According to r²SCAN, Cu5Ni2Pt in I4/mmm (remark: without LO-TO splitting) has a highest phonon wavenumber at q = 0 (without LO–TO splitting) of 268 1/cm.

At the GGA-PBEsol level, F6LiPdRb in P312 (remark: without LO-TO splitting) shows a highest phonon wavenumber at q = 0 (without LO–TO splitting) of 598 1/cm.

At the MACE-MPA-0 (machine-learned potential) level, MnCo4Ga5 in P4/mmm (remark: without LO-TO splitting) shows a highest phonon wavenumber at q = 0 (without LO–TO splitting) of 226 1/cm.

At the PET-OMat-S (machine-learned potential) level, Al2CaZn2 in P4/nmm (remark: without LO-TO splitting) shows a highest phonon wavenumber at q = 0 (without LO–TO splitting) of 304 1/cm.

At the PET-OMat-S+D3(BJ) (machine-learned potential) level, Hf2S5SeSn in Cm (remark: without LO-TO splitting) shows a highest phonon wavenumber at q = 0 (without LO–TO splitting) of 325 1/cm.

At the optB88-vdW level, Ag2Br6Cr in R-3 (remark: without LO-TO splitting) shows a highest phonon wavenumber at q = 0 (without LO–TO splitting) of 238 1/cm.

At the PET-OMat-S+D3(BJ) (machine-learned potential) level, AgBHg2Se4 in I-4 (remark: without LO-TO splitting) shows a highest phonon wavenumber at q = 0 (without LO–TO splitting) of 537 1/cm.

At the MACE-MPA-0 (machine-learned potential) level, CoPSe in Pca2_1 (remark: without LO-TO splitting) shows a highest phonon wavenumber at q = 0 (without LO–TO splitting) of 347 1/cm.

According to r²SCAN, Fe3Ni5Pt2 in P4/mmm (remark: without LO-TO splitting) has a highest phonon wavenumber at q = 0 (without LO–TO splitting) of 283 1/cm.

According to MACE-MPA-0 (machine-learned potential), Co2NiRu3 in P3m1 (remark: without LO-TO splitting) has a highest phonon wavenumber at q = 0 (without LO–TO splitting) of 251 1/cm.

According to GGA-PBEsol, AuCuGa2O4 in P-6m2 (remark: without LO-TO splitting) has a highest phonon wavenumber at q = 0 (without LO–TO splitting) of 727 1/cm.

At the SevenNet-0 (machine-learned potential) level, BLa2Pd6 in P-3m1 (remark: without LO-TO splitting) shows a highest phonon wavenumber at q = 0 (without LO–TO splitting) of 435 1/cm.